According to HSE06-D3(BJ) on r2SCAN+rVV10 geometries, an α-In₂Se₃ bilayer with outward-facing fourfold-coordinated sides along the AbBcA BaCcB → AbBcA CbAaC sliding path (with -4% biaxial strain applied, stacking notation starts at the bottom, capitals mark anions) (remark: not checked against measurements; a layer's own planes slip at some shifts, so it may keep its form only by symmetry) has a change in the electrostatic potential step (vacuum above minus below) of -22.9 mV and a switchable 2D polarization (half the magnitude of the change in the vertical dipole per area) of 0.101 pC/m.
According to LAK on r2SCAN geometries, an O atom (bonded to 4 In; 3.28 Å from the defect) at interstitial H (charge +1; as a hydroxyl; nearest metals In at 2.6 Å, Zn at 2.6 Å, In at 2.7 Å, In at 3.1 Å and In at 3.2 Å) in indium zinc oxide (amorphous, 2 In per 1 Zn) (remark: such values missed their lab check; a learned potential made the glass; includes a lasting rearrangement of the glass) has a quadrupole coupling C_Q of ¹⁷O of -2.87 MHz.